Calculated properties

formula; space group; theory; mean atomic volume [Å^3/atom]
AlMn₂Nb; Fm3̄m, cubic; PET-OMat-S (machine-learned potential); 13.6
BeCdP₄Sn₂; I4̄, tetragonal; PET-MAD-S 1.6 (machine-learned potential); 22.6
MoSe₂; Cm, monoclinic; PET-MAD-S 1.6+D3(BJ) (machine-learned potential); 20.6
A15 GaV₃; -; GGA-PBE; 13.8
CdHgTe₂; P3m1, trigonal; Stillinger-Weber (force field); 33.8
AsGaInP; Pmn2₁, orthorhombic; DFT-LDA; 23.4
CdZnTe2; Cm; Stillinger-Weber (force field); 31.1
Hf₃Se₈Sn; P3̄m1, trigonal; DFT-LDA; 24.0